| Formula | Symmetry | Case | Theory | Surface energy σ [J/m²] |
|---|---|---|---|---|
| bismuth magnesium tin oxide (Bi2MgSnO6) | P21/c | (001) face | DFT (r2SCAN) | 0.88 |